Task: estimate the rev-vdW-DF2 on r2SCAN+rVV10 geometries result for the reaction Si-N + H2 → Si-H + H-N of one molecule with one Si-N bond in amorphous SiBCN with 8% H (modelled as Si28B24N54C8H10) (at one 1.74 Å bond picked as typical, with the attacked Si bonded to 4 N, and the leaving N to 1 B and 2 Si at angles of 116° and 121° to the bond) (remark: not checked against measurements; the glass is a bond-switching model; other bonds change too; this glass's gap and easiest reactions may be those of defects).
Answer: pre-reactive complex energy relative to the separated reactants (free molecule and empty glass) 0.44 eV

Q: What does PBE0-D3(BJ) on r2SCAN+rVV10 geometries give for the reaction Si-C + NH3 → Si-NH2 + H-C of one molecule with one Si-C bond in a-SiCN:H (39 at.% H, Si36N22C28H54) (one site picked for a low product, d(Si–C) = 1.89 Å, CN(attacked Si) = 1 H + 1 N + 2 C, CN(leaving C) = 1 H + 3 Si, angles at C = 90°, 110° and 146° to this bond) (remark: not checked against measurements; the glass is a bond-switching model)?
A: The pre-reactive complex energy relative to the separated reactants (free molecule and empty glass) is -0.45 eV.

Q: What does PBE0-D3(BJ) on r2SCAN+rVV10 geometries give for the reaction Si-O + NH3 → Si-NH2 + H-O of one molecule with one Si-O bond in methyl-terminated OSG (SiCOH) with Me/Si = 1.0 (Si22C22O33H66 cell) (a single typical 1.63 Å bond between the attacked Si (bound to 3 O, 1 C) and the leaving O (bound to 2 Si, bond angle 148°)) (remark: not checked against measurements; the glass is a bond-switching model)?
A: The pre-reactive complex energy relative to the separated reactants (free molecule and empty glass) is -0.02 eV.

Q: What does r2SCAN+rVV10 give for the reaction Si-O + H2O → Si-OH + H-O of one molecule with one Si-O bond in methyl-terminated OSG (SiCOH) with Me/Si ≈ 0.67 (Si27C18O45H54 cell) (at one 1.64 Å bond selected for a low product energy, attacked Si coordinated by 3 O and 1 C, leaving O by 2 Si, Si–O–Si angle 140°) (remark: not checked against measurements; the glass is a bond-switching model)?
A: The pre-reactive complex energy relative to the separated reactants (free molecule and empty glass) is -0.40 eV.

Q: What does r2SCAN on r2SCAN+rVV10 geometries give for the reaction Si-O + NH3 → Si-NH2 + H-O of one molecule with one Si-O bond in amorphous SiO2 of ordinary density, built by bond switching (at one 1.61 Å bond picked as typical, with the attacked Si bonded to 4 O, and the leaving O to 2 Si at an angle of 146° to the bond) (remark: not checked against measurements; the glass is a bond-switching model; other bonds change too)?
A: The pre-reactive complex energy relative to the separated reactants (free molecule and empty glass) is 0.15 eV.

Q: What does PBE0-D3(BJ) on r2SCAN+rVV10 geometries give for the reaction Sc-O + H2O → Sc-OH + H-O of one molecule with one Sc-O bond in amorphous Sc2O3 (at one 2.14 Å bond picked as typical, with the attacked Sc bonded to 6 O, and the leaving O to 4 Sc at angles of 97°, 98° and 118° to the bond) (remark: not checked against measurements; a learned potential made the glass; other bonds change too; the search is unsure in glasses with a metal)?
A: The pre-reactive complex energy relative to the separated reactants (free molecule and empty glass) is 1.43 eV.

Q: What does rev-vdW-DF2 on r2SCAN+rVV10 geometries give for the reaction Si-N + H2O → Si-OH + H-N of one molecule with one Si-N bond in a-Si2N2O (at a typical 1.75 Å bond making Si–N–Si angles of 109° and 121°, target Si bonded to 4 N, leaving N to 3 Si) (remark: not checked against measurements; a learned potential made the glass)?
A: The pre-reactive complex energy relative to the separated reactants (free molecule and empty glass) is -0.23 eV.

Task: estimate the r2SCAN on r2SCAN+rVV10 geometries result for the reaction Al-N + NH3 → Al-NH2 + H-N of one molecule with one Al-N bond in a-AlN (at one 1.86 Å bond picked for a low product, with the attacked Al bonded to 4 N, and the leaving N to 4 Al at angles of 94°, 101° and 139° to the bond) (remark: not checked against measurements; a learned potential made the glass; other bonds change too; the search is unsure in glasses with a metal; includes a lasting rearrangement of the glass).
Answer: pre-reactive complex energy relative to the separated reactants (free molecule and empty glass) 0.85 eV

Task: estimate the r2SCAN+rVV10 result for the reaction Si-OH + HF → Si-F + H2O of one molecule with one Si-OH bond in amorphous SiO2 with one OH group per six Si atoms (Si36O75H6 model) (for one reaction site picked to give a low-energy transition state, where O joining 1 H and 1 Si at 122° is displaced from Si bonded to 4 O, breaking a 1.62 Å bond) (remark: not checked against measurements; the glass is a bond-switching model; counted from a lower form of the glass).
Answer: pre-reactive complex energy relative to the separated reactants (free molecule and empty glass) -0.54 eV

Q: What does PBE0-D3(BJ) on r2SCAN+rVV10 geometries give for the reaction Si-N + H2 → Si-H + H-N of one molecule with one Si-N bond in SiOCN glass (H atomic fraction 11%, model stoichiometry Si40O40N18C10H14) (single site selected for a low product, r(Si–N) = 1.75 Å, 2 O + 2 N on the attacked Si, 3 Si on the leaving N, angles to the bond 125°/126°) (remark: not checked against measurements; the glass is a bond-switching model)?
A: The pre-reactive complex energy relative to the separated reactants (free molecule and empty glass) is -0.17 eV.

Task: estimate the PBE0-D3(BJ) on r2SCAN+rVV10 geometries result for the reaction Si-O + HBr → Si-Br + H-O of one molecule with one Si-O bond in phosphosilicate glass (P/Si molar ratio 0.125, simulated as Si32P4O74) (for one representative 1.61 Å Si–O bond, attacked Si coordinated by 4 O, leaving O by 2 Si, Si–O–Si angle 162°) (remark: not checked against measurements; the glass is a bond-switching model).
Answer: pre-reactive complex energy relative to the separated reactants (free molecule and empty glass) -0.39 eV

Q: What does PBE0-D3(BJ) on r2SCAN+rVV10 geometries give for the reaction Si-F + H2O → Si-OH + HF of one molecule with one Si-F bond in amorphous fluorinated silicon oxide (SiOF) with 7 at.% fluorine (simulation cell Si36F8O68) (cleavage of one 1.59 Å bond chosen for a low-lying transition state, between an attacked Si bonded to 1 F and 3 O and a leaving F bonded to 1 Si) (remark: not checked against measurements; the glass is a bond-switching model)?
A: The pre-reactive complex energy relative to the separated reactants (free molecule and empty glass) is -0.32 eV.

Task: estimate the r2SCAN on r2SCAN+rVV10 geometries result for the reaction Si-H + H2 → Si-H + H2 of one molecule with one Si-H bond in hydrogenated amorphous silicon nitride (a-SiN:H, 20 at.% H, Si44N62H26 supercell) (one site selected as typical, initial bond length 1.47 Å, attacked Si linked to 1 H and 3 N, leaving-group H to 1 Si) (remark: not checked against measurements; the glass is a bond-switching model).
Answer: pre-reactive complex energy relative to the separated reactants (free molecule and empty glass) 0.07 eV

Q: What does r2SCAN on r2SCAN+rVV10 geometries give for the reaction Si-Si + NH3 → Si-NH2 + H-Si of one molecule with one Si-Si bond in a-Si:H with 10 at.% H (H12Si108 model) (one typical site, d(Si–Si) = 2.36 Å, attacked Si bound to 4 Si, leaving Si to 4 Si, ∠(attacked–leaving–neighbor) = 88°, 102°, 111°) (remark: not checked against measurements; a learned potential made the glass; other bonds change too; some cells of the glass have a lower form)?
A: The pre-reactive complex energy relative to the separated reactants (free molecule and empty glass) is 1.56 eV.

Q: What does PBE0-D3(BJ) on r2SCAN+rVV10 geometries give for the reaction Ga-O + H2 → Ga-H + H-O of one molecule with one Ga-O bond in amorphous InGaZnO4 (at one 1.86 Å bond picked as typical, with the attacked Ga bonded to 4 O, and the leaving O to 2 Ga, 1 Zn and 1 In at angles of 83°, 98° and 116° to the bond) (remark: not checked against measurements; a learned potential made the glass; the search is unsure in glasses with a metal)?
A: The pre-reactive complex energy relative to the separated reactants (free molecule and empty glass) is 0.87 eV.

Q: What does PBE0-D3(BJ) on r2SCAN+rVV10 geometries give for the reaction Si-N + NH3 → Si-NH2 + H-N of one molecule with one Si-N bond in a-SiCN:H (21 at.% H, Si46N32C26H28) (single representative site, d(Si–N) = 1.81 Å, attacked Si coordination: 3 N + 1 C, leaving N coordination: 3 Si, ∠Si–N–Si = 113° and 121° to the breaking bond) (remark: not checked against measurements; the glass is a bond-switching model; this glass's gap and easiest reactions may be those of defects)?
A: The pre-reactive complex energy relative to the separated reactants (free molecule and empty glass) is 0.12 eV.